ordered Hg₀.₆Zn₀.₄Te (I4̄m2) by Stillinger-Weber (force field) -> Voigt–Reuss–Hill shear modulus 16.18 GPa, isotropic Young's modulus in the Voigt–Reuss–Hill (VRH) scheme 43.46 GPa, elastic stiffness constant C11 73.96 GPa, elastic stiffness constant C12 30.03 GPa, elastic stiffness constant C13 36.69 GPa, elastic stiffness constant C33 61.96 GPa
Mg3Hf2TaN6 (C2/m), (100) surface, 19.9 Å film by DFT (PBEsol) -> N(E) within ~0.2 eV of E_F 0.165 states/eV per atom
CaLa₂ZrO₆ (calcium lanthanum zirconium oxide) (P2₁/c), (010) facet, d_slab = 6.0 Å by DFT (PBEsol) -> ionization potential (IP) 5.07 eV
TiAu4Zn3 (P4/mmm), neutral Au vacancy, 32-atom cell by r²SCAN+SOC -> N(E) within ~0.4 eV of E_F 0.469 states/eV per atom
Ta₃MoSi₂ (tantalum molybdenum silicide) (Fmm2) by DFT (PBEsol) -> N(E) within ~0.4 eV of E_F 0.694 states/eV per atom
InBi (indium bismuthide) (P4/nmm), Re atom occupying an In lattice site, 25% Re doping by DFT (r2SCAN) -> N(E) within ~0.4 eV of E_F 0.631 states/eV per atom
MgZrN₂ (magnesium zirconium nitride) (I4₁/amd), (101) facet, d_slab = 16.0 Å by TM -> E_vac − E_CBM 3.11 eV
LaIrSbO (P4/nmm), (100) facet, d_slab = 12.6 Å by DFT (PBEsol) -> N(E) within ~0.2 eV of E_F 0.298 states/eV per atom
LaAuZn₂Si (lanthanum gold zinc silicide) (Imm2), (100) facet, d_slab = 12.7 Å by BEEF-vdW (remark: doubtful: it includes the strain energy of another functional's geometry) -> γ_surf 1.13 J m⁻²
Mg₂Cd₃ZnTe₆ (magnesium cadmium zinc telluride) (P4̄m2), neutral vacant Mg site, 24-atom host supercell by DFT (PBEsol) (remark: doubtful) -> total spin magnetic moment of the cell 0.416 μB, maximum site-projected spin moment 0.060 μB
CsCdTlCl₆ (cesium cadmium thallium chloride) (P312), (112̄0) facet, d_slab = 13.6 Å by HISS -> theoretical lowest direct band-gap energy E_dir 4.002 eV
CrHfCN (Cm), neutral Cr vacancy, 32-atom cell by DFT (r2SCAN) -> average displacement of first-nearest-neighbor atoms away from the defect site 0.098 Å, maximum change in position of a host atom 0.169 Å
intermetallic BaAu₂Sn₂ (P4/nmm), (100) facet, d_slab = 9.5 Å by DFT (r2SCAN) -> WF 3.74 eV
intermetallic La₂IrPd₃Ga₄ (P4̄m2), neutral Pd self-interstitial, 30-atom host supercell by DFT (r2SCAN) -> N(E) within ~0.4 eV of E_F 0.544 states/eV per atom
intermetallic Zr₃Ti₂Zn, thin film exposing the (110) face, t ≈ 9 Å, outermost Ti atoms replaced with V by HSE12s -> theoretical energy band gap 0.00 eV
Li4UO5 (I4/m), (110) surface, 14.2 Å film by DFT (r2SCAN) -> E_vac − E_CBM 3.41 eV
In₈P₄As₃Sb (P3m1), neutral vacant In site (site 1 of 8), 48-site supercell, all Δμ = 0 relative to the elemental phases by r²SCAN+D3(BJ)-ATM -> E_f 4.45 eV
TiGeO₄ (Cm), neutral vacant O site (site 5 of 8), 36-site supercell, all Δμ = 0 relative to the elemental phases by DFT-LDA (remark: doubtful: it includes the strain energy of another functional's geometry) -> E_f 5.32 eV
intermetallic ScPd₁₄Zn (P4/mmm) by WC (remark: doubtful: it includes the strain energy of another functional's geometry) -> formation energy from the elements -0.32 eV/atom
In₂Al₆SnSb₇ (indium aluminum tin antimonide) (Imm2), intermediate pair configuration by DFT (r2SCAN) -> lattice parameter a 8.842 Å, b-axis lattice constant 8.729 Å, c-axis length 25.60 Å, shortest Sn···Sn pair distance d_min 6.046 Å
TaIrSi (tantalum iridium silicide) (Pnma), (110) facet, d_slab = 4.9 Å by DFT-LDA -> WF 4.70 eV
CoNi4 (R-3m), neutral Ni vacancy (next to 3 Co and 9 Ni), 35-atom cell by DFT (PBEsol) -> N(E) within ~0.4 eV of E_F 1.367 states/eV per atom, spin polarisation near the Fermi level -63.76 %, total spin magnetic moment of the cell 28.56 μB, maximum site-projected spin moment 1.734 μB
intermetallic SrAg₃Ga₂ (P6/mmm), Sn atom occupying a Ga lattice site, 1/12 substitution by r²SCAN+SOC -> N(E) within ~0.4 eV of E_F 0.431 states/eV per atom
TaPd6Bi (P4/mmm), neutral Ta vacancy, 32-atom cell by PBEsol+DMFT -> largest lasting magnetic moment of any d shell in the paramagnetic regime 0.018 μB, largest instantaneous d-electron local moment 0.742 μB